optB88-vdW gives a nickel-for-iridium substitution (site 2 of 2) in SrIr2P2 (P3_2, No. 145) (1 in 18) (remark: doubtful: it includes the strain energy of another functional's geometry) a substitution energy of 0.47 eV.
r²SCAN+D3(BJ) gives a nitrogen-for-selenium substitution in stannite-type copper cadmium tin selenide (1 in 16) a substitution energy of 2.31 eV.
PBEsol predicts that a lead-for-aluminum substitution in Ta2AlC MAX phase (1 in 8) has a substitution energy of 1.63 eV.
PBEsol gives a sulfur-for-oxygen substitution (2-fold site) in sanmartinite (zinc tungstate) (1 in 16) a substitution energy of 3.38 eV.
optB86b-vdW gives an antimony-for-tellurium substitution in KTlTe2 (I4/mcm, No. 140) (1 in 16) (remark: doubtful: it includes the strain energy of another functional's geometry) a substitution energy of 1.34 eV.
r²SCAN+rVV10 predicts that a copper-for-gallium substitution in CaRh3GaGe (P-6m2, No. 187) (1 in 6) has a substitution energy of 1.84 eV.
r²SCAN+rVV10 gives a bromine-for-sulfur substitution (next to 1 Hf and 2 Zr) in a sheet of HfZrTaS6 (1 in 18) (remark: doubtful: it includes the strain energy of another functional's geometry) a substitution energy of -0.03 eV.
r2SCAN gives a beryllium-for-aluminum substitution in Ta3Al2C (P4_132, No. 213) (1 in 8) a substitution energy of 0.52 eV.
r2SCAN gives Pd substituting for Mo in scheelite-type BaMoO4 (I41/a) (1 in 4) a substitution energy of 11.48 eV.
N12 gives Cd substituting for Pd (8-fold site) in Mg3Pd4Al2 (P-3m1) (1 in 16) (remark: doubtful: it includes the strain energy of another functional's geometry) a substitution energy of 1.75 eV.
LDA predicts that a palladium-for-silver substitution in MnAu2Ag (I-4m2, No. 119) (1 in 9) (remark: doubtful: it includes the strain energy of another functional's geometry) has a substitution energy of -0.62 eV.
AM05 predicts that a zinc-for-gallium substitution in pentamagnesium digallide (C2/c, No. 15) (1 in 8) (remark: doubtful: it includes the strain energy of another functional's geometry) has a substitution energy of 0.47 eV.
PET-MAD-S 1.6 (machine-learned potential) predicts that a tin-for-lead substitution (site 3 of 3) in Pb3Cd4S5Se2 (P1, No. 1) (1 in 6) has a substitution energy of 0.56 eV.
r²SCAN+D4 gives a potassium-for-strontium substitution in SrCa2Cu2 (P4/mbm, No. 127) (1 in 6) a substitution energy of 0.86 eV.
PBEsol predicts that a hafnium-for-molybdenum substitution (site 4 of 5) in TiMo11 (C2/m, No. 12) (1 in 33) has a substitution energy of 0.09 eV.
PET-MAD-S 1.6 (machine-learned potential) predicts that Si substituting for Ga in rock-salt GaTe (Fm-3m) (1 in 27) has a substitution energy of 0.93 eV.
r²SCAN+rVV10 predicts that Zr substituting for Hf in HfNiAl5 (P4/mmm) (1 in 4) has a substitution energy of -0.41 eV.
HSE06 predicts that Ag substituting for Y in fergusonite YNbO4 (C2/c) (1 in 8) has a substitution energy of 12.77 eV.
PET-OMat-S (machine-learned potential) predicts that a scandium-for-mercury substitution in cinnabar mercury telluride (1 in 12) has a substitution energy of -1.83 eV.
r2SCAN gives a germanium-for-arsenic substitution in SC16 gallium arsenide (1 in 16) a substitution energy of 1.08 eV.
r²SCAN+D3(BJ)-ATM gives a phosphorus-for-bismuth substitution in tetragonal zircon bismuth vanadate (1 in 6) a substitution energy of 0.95 eV.
r²SCAN+D3(BJ) gives Mo substituting for Cu in Cu2HgSiSe4 (Pmn21) (1 in 8) a substitution energy of 3.19 eV.
vdW-DF3-opt2 predicts that a magnesium-for-calcium substitution in BaCaAg2Zn2 (C2/m, No. 12) (1 in 4) (remark: doubtful: it includes the strain energy of another functional's geometry) has a substitution energy of 0.54 eV.
HSE06 gives an arsenic-for-oxygen substitution (site 1 of 4) in Ba2ZnO3 (C2/c, No. 15) (1 in 12) (remark: doubtful: it includes the strain energy of another functional's geometry) a substitution energy of 4.84 eV.